First-principles data

Task: estimate the DFT (PBEsol) result for Zr5CN4 [C2/m] (ε_biax = +1.6% in the (100) plane, all other strains zero).
Answer: computed energy band gap 0.00 eV

Q: What does r2SCAN+rVV10 give for SnPd4Te5Se5 [P3m1] (uniaxially strained by -0.75% along [1-100])?
A: The density of electronic states g(E) within roughly 0.4 eV on either side of the Fermi level is 0.450 states/eV per atom, the total energy per atom referenced to zero strain is 0.308 meV per atom and the uniaxial stress (tension positive) is -0.505 GPa.

Q: What does MACE-MPA-0 (machine-learned potential) give for the Ni-Ag-Cu-Sn compound Ni4AgCuSn2 [R-3m] (ε_biax = +1.5% in the (10-10) plane, all other strains zero)?
A: The total energy per atom referenced to zero strain is 5.801 meV per atom and the half-trace of the in-plane stress tensor (compression negative) is 4.193 GPa.

Q: What does HSEsol give for a 2D form of PtSe2 (platinum selenide) (uniaxial strain εyy = +0.5%, y in-plane and ⊥ shortest lattice vector)?
A: The ionization potential (IP) is 6.19 eV.

Q: What does DFT (LDA) give for Hg2Zn2SeSTe2 [Pmm2]?
A: The V/N is 26.5 Å3/atom.

Q: What does DFT (LDA) give for In3GaSe2S2 [P3m1] (ε_biax = +3% in the (0001) plane, all other strains zero) (remark: doubtful: the gap is so narrow that the bands may be inverted)?
A: The me* is 0.28 m₀.

Task: estimate the PBE+D3(BJ) result for NaLi2F3 [Immm] (remark: doubtful: it includes the strain energy of another functional's geometry).
Answer: ΔEf -2.95 eV atom⁻¹

Task: estimate the PBE0@PBE result for LiAgF2 [R-3m] (-1% uniaxial strain along [1-100]).
Answer: computed energy band gap 3.94 eV

Task: estimate the PET-OMAD-S (machine-learned potential) result for Zn5SSe3Te [Imm2] ((001) in-plane biaxial strain of -1.5%).
Answer: V/N 22.5 Å3/atom

Task: estimate the DFT (PBE) result for Co3NiGe4 (cobalt nickel germanide) [R3] (lattice parameters set to Co3NiSi4 values).
Answer: mean nearest-neighbour (NN) spacing 2.326 angstrom and mean Ge-site bond distance (CN = 13) 2.554 angstrom

Q: What does DFT (PBE) give for MnFePtNi9 [P4mm] (+2% biaxial strain in the (110) plane)?
A: The V/N is 11.9 Å3/atom.

Task: estimate the GW (G0W0@PBE) result for WN2 (tungsten nitride) [P63/mmc].
Answer: computed direct gap Eg,dir 2.127 eV

Task: estimate the DFT (PBE) result for Ba2ZrHfO6 (barium zirconium hafnium oxide) [P4/mmm] (lattice parameters set to Ba2ZrTiO6 values).
Answer: me* 0.49 m₀

Task: estimate the DFT (PBEsol) result for a 2D form of MgP2SnS6 (in-plane strain: -0.8%, biaxial).
Answer: electron affinity χ 3.84 eV

Q: What does DFT (r2SCAN) give for Ca3Cu2O4Cl2 [I4/mmm] (uniaxially strained by +2.4% along [001])?
A: The average Poisson strain is -0.217 %.

Task: estimate the HSE06@PBE result for K3NbO8 (potassium niobium oxide) [I-42m].
Answer: computed energy band gap 5.10 eV